HfTi3Al2 (P-3m1), Nb substituting for Hf, 1 in 6 | GGA-PBEsol | density of states within about 0.4 eV of the Fermi energy 0.977 states/eV per atom
trigonal Ti₃Mn₈Ga (P3m1), Zr-on-Ti substitution (next to 12 Mn and 4 Ti), 1/9 substitution | MS-B86bl | density of states within about 0.4 eV of the Fermi energy 1.071 states/eV per atom
FeSi-type PtAl, Mg-on-Al substitution, 25% Mg doping | LDA | density of states within about 0.4 eV of the Fermi energy 0.357 states/eV per atom
rhombohedral Mg₂Pd₄AuBi (R-3m), neutral Mg antisite on the Bi site, 32-site supercell | HSE | density of states within about 0.4 eV of the Fermi energy 0.318 states/eV per atom
cubic Sr₄ScTi₃O₁₂ (Im-3m), neutral Sr antisite on the Ti site, 40-site supercell | r²SCAN | density of states within about 0.4 eV of the Fermi energy 0.464 states/eV per atom
cubic V₃Al (Pm-3n), As-on-Al substitution, 25% As doping | HSE | density of states within about 0.4 eV of the Fermi energy 0.721 states/eV per atom | spin polarization P close to the Fermi level -39.73 % | cell spin magnetic moment 5.877 μB | largest atomic spin magnetic moment 0.380 μB
hexagonal LaFe₃Ge₂ (P6₃/mmc), neutral La antisite on the Fe site (7-fold site), 36-site supercell | HSE12 | density of states within about 0.4 eV of the Fermi energy 0.325 states/eV per atom | spin polarization P close to the Fermi level -9.49 % | largest atomic spin magnetic moment 3.117 μB
hexagonal Zr₄AuN₃ (P6₃/mmc) | GGA-PBEsol | density of states within about 0.4 eV of the Fermi energy 0.424 states/eV per atom
Pd3Bi (Pmma), neutral Bi vacancy (site 1 of 2), 32-atom cell | GGA-PBEsol | density of states within about 0.4 eV of the Fermi energy 0.636 states/eV per atom
tetragonal TiWPt₂Si₄ (P4/mmm), Ta-on-Ti substitution, 1/4 substitution | GGA-PBEsol | density of states within about 0.4 eV of the Fermi energy 0.487 states/eV per atom
TaW4S8Se2 (P1) | r²SCAN+D3(BJ) (remark: doubtful: the average over energy may be far from the value at the Fermi level itself, and can even change the other way) | density of states within about 0.4 eV of the Fermi energy 0.225 states/eV per atom
HfPdCu (P4/nmm), Ag substituting for Pd, 1 in 8 | optB88-vdW | density of states within about 0.4 eV of the Fermi energy 0.337 states/eV per atom
orthorhombic WN (tungsten mononitride) (Cmcm) | vdW-DF-cx | density of states within about 0.4 eV of the Fermi energy 0.334 states/eV per atom
monoclinic TiZr₂TaSe₈ (C2/m), Br-on-Se substitution (site 1 of 4), 1/16 substitution | HSE06+D3(BJ) | density of states within about 0.4 eV of the Fermi energy 0.170 states/eV per atom
tetragonal Y₃Si₂ (P4/mbm), Al-on-Si substitution, 25% Al doping | HSEsol | density of states within about 0.4 eV of the Fermi energy 0.613 states/eV per atom
rhombohedral Sc₄IrPt₂Zn (R-3m), neutral vacancy on the Sc sublattice (8-fold site), 32-site supercell | GGA-PBEsol | density of states within about 0.4 eV of the Fermi energy 0.520 states/eV per atom
AuAgCu2 (Pmmm), neutral Cu-on-Ag antisite, 32-atom cell | HSE | density of states within about 0.4 eV of the Fermi energy 0.222 states/eV per atom
cubic Mn₄AgAu₃Cu₄Al₄ (P-43m) | GGA-PBEsol (remark: doubtful) | density of states within about 0.4 eV of the Fermi energy 0.349 states/eV per atom | spin polarization P close to the Fermi level -19.62 %
Nb2Sn2S7Se (P3m1), neutral S-on-Sn antisite (site 2 of 2), 36-atom cell | vdW-DF2 | density of states within about 0.4 eV of the Fermi energy 0.358 states/eV per atom
Zr4AsSeS4 (Cm) | LDA | density of states within about 0.4 eV of the Fermi energy 0.430 states/eV per atom
Pd3Pt2NiGe3 (Pm) | GGA-PBEsol | density of states within about 0.4 eV of the Fermi energy 0.264 states/eV per atom
trigonal Au₃Ag₇Sn (P3m1), neutral native Sn interstitial, 33-site supercell | r²SCAN+SOC | density of states within about 0.4 eV of the Fermi energy 0.282 states/eV per atom
tetragonal Ca₂Pt₃InGa₄ (P-4m2) | SCAN+rVV10 | density of states within about 0.4 eV of the Fermi energy 0.426 states/eV per atom
ZrZn3 (P63/mmc), W substituting for Zr, 1 in 6 | GGA-PBEsol | density of states within about 0.4 eV of the Fermi energy 0.403 states/eV per atom